First-principles data

Ge adatom on Ta(100) by r²SCAN+rVV10 → nearest Ta neighbor distance in the transition-state geometry of the most favorable hop 2.52 Å, h_TS of the easiest hop (zero at the clean surface's outermost atom) 1.62 Å, net atomic charge from Bader analysis at the saddle of the easiest hop -0.66 e, abs(μ_spin) on the adatom (Hirshfeld, easiest-hop saddle) 0.00 Bohr magnetons